Computed values

LaTaN2O [P21/m], C substituting for N (4-fold site), 1 in 12
functional: GGA-PBEsol
net magnetic moment of the simulation cell (spin only): 1 μB
largest atomic spin magnetic moment: 0.399 μB

TaSe2H [R3m], neutral vacant H site (Va_H), periodic cell with 28 atoms
functional: r2SCAN+D3(BJ)
computed largest gap near EF: 0.767 eV
computed electronic gap between occupied and empty levels: 0.000 eV

(110) Al2RhIr surface [Fm-3m], d_slab = 8.4 Å
functional: BEEF-vdW
DOS within ~0.2 eV of EF: 0.484 states/eV per atom

Cu2As2ClF9 [P1], dopants on mutually distant sites
functional: r2SCANh
remark: not the ground state; doubtful
computed largest gap near EF: 2.914 eV